hexagonal La2O3 (space group P-3m1, No. 164), Sb_La defect, total spin moment of 0 μB in the +2 charge state and 1 μB in the +1 charge state, with a metastable structure in the +2 charge state
functional: r²SCAN
remark: one charge is never the lowest (negative U); such energies were too low in their lab check
vertical emission energy if radiative (electron capture at charge +2): 1.70 eV
vertical photoionization energy (electron release from charge +1): 4.16 eV